r2SCAN run on Bi1 Cu2 O4 (space group I41/a) finished: largest local spin moment inside an integration sphere = 0.55 μB, average spin splitting in the highest 1 eV of occupied states = 0.056 eV, average spin splitting in the lowest 1 eV of unoccupied states = 0.052 eV, stabilization energy of the best altermagnetic state over the best competing magnetic state = 2.2 meV per magnetic atom
r2SCAN run on Y3Ag5 (space group P-62m) finished: width of the hyperbolic frequency range = 0.00 eV, average interband dielectric loss factor ε″ over the 800–2500 nm band = 42
r2SCAN run on Fe3IrSi4 (space group R3) finished: Fe–Si nearest-neighbor distance = 2.30 Å, Ir–Si nearest-neighbor distance = 2.38 Å
r2SCAN run on Co1 Ga1 In4 Y1 (space group P4/mmm) finished: C11 = 146 GPa, C12 = 40.3 GPa, C13 = 49.8 GPa, C33 = 136 GPa, C44 = 40.1 GPa, C66 = 43.2 GPa
r2SCAN run on Al4 Fe1 Hf1 (space group Pmma) finished: Fe–Al nearest-neighbor distance = 2.30 Å, Hf–Fe nearest-neighbor distance = 2.58 Å
HSE06 run on Fe1 Ir1 Na2 O6 (space group Cm) finished: size of the largest magnetic moment inside any iron atomic sphere = 3.95 μB, size of the largest magnetic moment inside any iridium atomic sphere = 0.74 μB, size of the largest magnetic moment inside any oxygen atomic sphere = 0.31 μB
r2SCAN+rVV10 run on K4 Se4 Sn1 (space group Pnma) finished: dE_g/dP = -20.9 meV/GPa, computed band gap volume deformation potential = 0.33 eV, computed hydrostatic deformation potential of the lowest direct gap (dE/d ln V) = 0.33 eV, hydrostatic bulk modulus = 16.0 GPa
r2SCAN run on Ag2 Ge1 La1 Si1 (space group I4mm) finished: computed energy band gap = 0.0 eV
r2SCAN+rVV10 run on yttrium bismuthide (space group P63/mmc) finished: DOS(E_F) (with SOC) = 0.17 per eV per atom
r2SCAN run on ordered Ti2In2.5Al0.5 (space group P4/m) finished: net magnetic moment μ = 0.0 μ_B/atom
r2SCAN run on Ba2 Cl1 O3 Tb1 (space group P4/nmm) finished: formation energy per atom = -3.2 eV atom⁻¹
r2SCAN run on U5Re3C8 (space group P4/mbm) finished: computed energy gap including spin-orbit interaction = 0.00 eV
r2SCAN run on Sr3PdGa3Ge2 (space group P-62m) finished: density of states at the Fermi level = 0.43 per eV per atom
r2SCAN run on TaTc (space group Pm-3m) finished: Drude plasma energy ħΩ_p = 5.41 eV, rms Fermi velocity ⟨v_F²⟩^(1/2) = 9.20 ×10⁵ m/s, ρ·λ = 15.4 ×10⁻¹⁶ Ω m²
r2SCAN run on Au3Sb (space group Pnma) finished: gold 5d density of states at the Fermi energy per eV per gold atom = 0.090, antimony 5s density of states at the Fermi energy per eV per antimony atom = 0.042, antimony 5p density of states at the Fermi energy per eV per antimony atom = 0.52
r2SCAN run on Zn2(HPO3)2·5H2O (space group P-1) finished: bulk-to-shear modulus ratio = 2.26, P-wave velocity V_P = 4.22 km/s, transverse sound velocity = 2.23 km/s, average elastic wave velocity v_m = 2.49 km/s, Debye temperature = 346 K, minimum lattice thermal conductivity = 1.0 W m-1 K-1
r2SCAN shifted to the HSE06 gap run on SrLaCuS3 (space group Cmcm) finished: static index of refraction (electronic only) = 2.39, electronic contribution to the dielectric constant = 5.72, n at 589 nm = 2.54, birefringence Δn at long wavelengths = 0.096, 589 nm birefringence = 0.105, direct-transition absorption onset at α = 1 × 10⁴ cm⁻¹ = 2.81 eV
r2SCAN run on As1 Ni1 Y1 (space group P-6m2) finished: yttrium 4d density of states at the Fermi energy per eV per yttrium atom = 0.60, nickel 3d density of states at the Fermi energy per eV per nickel atom = 0.46, arsenic 4s density of states at the Fermi energy per eV per arsenic atom = 0.009, arsenic 4p density of states at the Fermi energy per eV per arsenic atom = 0.21
r2SCAN+rVV10 run on Ba2 Cu2 Te5 U1 (space group C2/m) finished: modulus of the U atomic spin moment with SO coupling = 2.08 μB
r2SCAN run on Ca1 Cu1 Sc1 Te3 (space group P21/m) finished: electronic band gap at the r2SCAN level without SOC = 0.38 eV
r2SCAN run on dicesium potassium hexacyanoferrate(III) (space group P21/c) finished: dE_g/dP = -33.4 meV/GPa, computed band gap volume deformation potential = 0.55 eV, computed hydrostatic deformation potential of the lowest direct gap (dE/d ln V) = 0.55 eV, volume dependence of the magnetic moment, ∂ln m/∂ln V = 0.00, hydrostatic bulk modulus = 16.6 GPa
HSE06 run on Br6 Ca1 Hf1 (space group P-31m) finished: computed energy band gap = 3.8 eV
r2SCAN+rVV10 run on Cl6 Hg1 Pu1 Sn1 (space group P312) finished: electron mass m* in the basal (ab) plane = 4.0 mₑ, electron effective mass m_e* along the c direction = 2.0 mₑ
r2SCAN run on Ag1 F5 Si1 (space group C2/c) finished: electronic band gap at the r2SCAN level without SOC = 3.49 eV
r2SCAN run on B12 H12 I1 K3 (space group R-3m) finished: compression modulus = 16 GPa
r2SCAN run on Ac1 Ge1 H1 Zn1 (space group P3m1) finished: electron mass m* in the basal (ab) plane = 0.13 mₑ, electron effective mass m_e* along the c direction = 0.60 mₑ
r2SCAN run on Ba2 Cu1 O6 Os1 (space group I4/mmm) finished: compression modulus = 122 GPa
r2SCAN run on Mg2Rh5AlSi2 (space group P4/mbm) finished: width of the hyperbolic frequency range = 0.00 eV, average interband dielectric loss factor ε″ over the 800–2500 nm band = 37
r2SCAN shifted to the HSE06 gap run on SrTaO2N (space group Ima2) finished: static index of refraction (electronic only) = 2.50, electronic contribution to the dielectric constant = 6.25, n at 589 nm = 2.79, birefringence Δn at long wavelengths = 0.520, 589 nm birefringence = 0.973, direct-transition absorption onset at α = 1 × 10⁴ cm⁻¹ = 1.85 eV
r2SCAN run on Ba2 Cu1 N2 (space group I4/mmm) finished: net magnetic moment μ = 0.2 μ_B/atom
r2SCAN run on Ba2 F5 O2 V1 (space group P-1) finished: E_above_hull = 0.0 meV per atom, cohesive energy E_c = 5.48 eV atom⁻¹, ρ = 4.70 g/cc
r2SCAN run on Cu3Ga3SiSe8 (space group P-4) finished: in-plane (ab) hole effective mass = 1.0 mₑ, effective hole mass along the crystallographic c axis = 1.1 mₑ